Calculated properties

Zr₄AlC₂ [Cmcm], isolated Si solute atom / r2SCAN / solution energy of Si on the C site -0.35 eV / solution energy of Si on the C site at saturation 1.68 eV / volume change per Si atom substituting for C 14.3 Å³